{"compound": "VMnIrNi", "space_group": "Pmmm", "system": "+1% axial strain in the [100] direction", "method": "WC", "remark": "doubtful", "total magnetic moment per atom [Bohr magnetons per atom]": 0.44}
{"compound": "MnAlSi", "space_group": "P4/nmm", "method": "DFT (r2SCAN)", "total magnetic moment per atom [Bohr magnetons per atom]": 0.71}
{"compound": "Mg3Mn3Se4Te2", "space_group": "P3m1", "system": "under biaxial strain of +2% in the (0001) plane", "method": "DFT (r2SCAN)", "remark": "not the ground state", "total magnetic moment per atom [Bohr magnetons per atom]": 1.25}
{"compound": "YMoGe", "space_group": "P4/nmm", "method": "DFT-PBEsol", "total magnetic moment per atom [Bohr magnetons per atom]": 0.05}
{"compound": "Ti2Cu3Ga", "space_group": "R-3m", "method": "DFT-PBEsol", "total magnetic moment per atom [Bohr magnetons per atom]": 0.45}
{"compound": "VPt2Se4Te2", "space_group": "C2/m", "method": "DFT (LDA)", "total magnetic moment per atom [Bohr magnetons per atom]": 0.17}
{"compound": "BaNi3O4", "space_group": "Cmmm", "system": "cell parameters taken from BaCu3O4", "method": "optB86b-vdW", "total magnetic moment per atom [Bohr magnetons per atom]": 0.25}
{"compound": "inverse spinel triiron tetraoxide", "system": "at a pressure of 20 GPa", "method": "DFT (r2SCAN)", "remark": "doubtful: the run may have ended in a false, metastable or unconverged electronic or spin state", "total magnetic moment per atom [Bohr magnetons per atom]": 2.00, "lab value": "Fe3O4 (Fd-3m) at ambient pressure: saturation moment per atom 0.6 μB (0 K)"}
{"compound": "VFeCoGa", "space_group": "F-43m", "system": "under biaxial strain of -0.8% in the (001) plane", "method": "DFT (r2SCAN)", "total magnetic moment per atom [Bohr magnetons per atom]": 0.26}
{"compound": "NaCeS2", "space_group": "R-3m", "method": "AM05", "total magnetic moment per atom [Bohr magnetons per atom]": 0.25}
{"compound": "AgMnO2", "space_group": "C2/m", "system": "under biaxial strain of +2% in the (100) plane", "method": "mBEEF", "remark": "not the ground state", "total magnetic moment per atom [Bohr magnetons per atom]": 1.00}
{"compound": "Ba2LaRuO6", "space_group": "P-1", "system": "at 4 GPa", "method": "B3PW91", "remark": "not the ground state", "total magnetic moment per atom [Bohr magnetons per atom]": 0.30}